Calculated properties

| Compound | Space group | Method | Shear modulus (Hill average) [GPa] | Young's modulus (Hill average) [GPa] | Highest zone-centre vibration of the computed cell [cm⁻¹] | Energy of mixing from NiMn and CoMn in the Pm-3m structure [meV/atom] | Poisson's ratio (Hill average) | Longitudinal speed of sound in a polycrystal [km/s] |
|---|---|---|---|---|---|---|---|---|
| intermetallic Co3NiMn4 | Im-3m, no. 229 | PET-OMat-S (machine-learned potential) | 85.87 | 219.2 | 291.7 | 0.230 | 0.276 | 5.903 |